Calculated properties

Mn2NaSi3O9 (P-1, triclinic) by PBE+U → largest atomic spin magnetic moment 4.350 μB
Mn-Co-Pd-Ni compound MnCoPdNi (Pmm2, orthorhombic), under biaxial strain of +3% in the (001) plane by DFT-PBEsol → magnetic moment 1.6 Bohr magnetons per atom
IrPtO4 (iridium platinum oxide) (P-3m1, trigonal), under biaxial strain of +1.6% in the (0001) plane by WC → density of electronic states g(E) within roughly 0.2 eV on either side of the Fermi level 0.462 states/eV per atom
Cu3Au-type Ir3Ta by DFT-PBE → formation energy per atom -0.7 eV per atom
Ni4PtGe (P-6m2) by DFT (r2SCAN) → formation energy per atom -0.1 eV per atom
Li4ZnCd3As4 (lithium zinc cadmium arsenide) (P-43m, cubic) by PBE+D3 (remark: doubtful: the gap is so narrow that the bands may be crossed or inverted) → theoretical bandgap energy 0.1 eV
MoWSSe3 (P3m1, trigonal), under uniaxial strain of +1.6% in the [11-20] direction, other dimensions fixed by PBE+D3(BJ) → theoretical smallest direct gap 1.195 eV
Ir-Rh-Co compound IrRhCo2 (R-3m, rhombohedral) by DFT-PBEsol (remark: doubtful) → magnetic moment 0.9 Bohr magnetons per atom